First-principles data

[LAK ΔSCF on r2SCAN geometries] amorphous InGaZnO4, Zn atom (with a share of the trapped electrons; neighbours O at 1.92 and 1.95 Å; nearest metal Ga at 2.40 Å; 4.44 Å from the defect) at an O vacancy holding one H (charge -1; as H on metal; the missing O was bonded to 2 Ga and 2 Zn; nearest metals Zn at 2.0 Å, Ga at 2.0 Å, Zn at 2.0 Å, Ga at 2.4 Å and Zn at 3.3 Å) (remark: not checked against measurements; a learned potential made the glass; metals trap two of the electrons, and in HSE06 such forms are almost never as stable as charge +1; without the cell's charged background, about 0.2 eV higher per unit of positive charge): Zn 2p BE shift vs. mean Zn BE of the defect-free film = 0.22 eV